| Crystal | Symmetry | Functional | Remark | Mean electron effective mass [electron masses] |
|---|---|---|---|---|
| monoclinic Li2ZnSiSe2Te2 | C2, monoclinic | HSE | doubtful | 0.28 |
| monoclinic Li2CdSiS2Se2 | Pm, monoclinic | DFT-LDA | - | 0.23 |
| tetragonal AuGaGeSe4 | I-4, tetragonal | GGA-PBEsol | - | 0.08 |
| hexagonal HgZnS2 (mercury zinc sulfide) | P63mc, hexagonal | GGA-PBEsol | - | 0.06 |